First-principles data

formula	space group	theory	remark	result
Pb₂SnTiO₆	P4mm, No. 99	r2SCAN+rVV10	without LO-TO splitting	highest-frequency Γ mode without LO–TO splitting 772 cm⁻¹
Ti₂MoS₂Se₄	P3m1, No. 156	rev-vdW-DF2	-	calculated electronic band gap 0.00 eV